DFT results

At the r²SCAN on HSE06 geometries level, interstitial N in monoclinic HfO2 [P21/c] (charge +2, spin 1/2, about C1 symmetry, nucleus: Hf with 7 O at 2.03 to 2.43 Å, 3.28 Å from the atom with the most spin) (remark: the isotropic part lacks core polarization) shows an A_iso(¹⁷⁷Hf) of 11.2 MHz and a ¹⁷⁷Hf anisotropic hyperfine parameter b (A∥ = a + 2b) of 1.21 MHz.